Computed values

Calculations on yttrium-substituted rock-salt MgO with 2 Mg vacancies, 4 Y for Mg per 16 formula units (most favorable arrangement found, cell and ions relaxed, space group C2, referred to pseudo-cubic axes a ≤ b ≤ c) with LDA (remark: the same calculation in r2SCAN+rVV10 missed its lab check) yield a frequency of the soft mode polarized along a of 279 cm-1, a soft-mode frequency (E ∥ b) of 100 cm-1, a soft-mode frequency along the c axis of 100 cm-1, a soft-mode share of the a-axis lattice permittivity of 0.12, a soft-mode share of the b-axis lattice permittivity of 0.15 and a ratio of the soft-mode dielectric strength to the ionic permittivity along c of 0.15.